DFT results

Compound	Method	Remark	E_b of the adatom relative to the free atom (negative = bound) [eV]
single C adatom on the Mo(100) surface	RPBE	not checked against measurements; probably depends on the cell's size	-8.642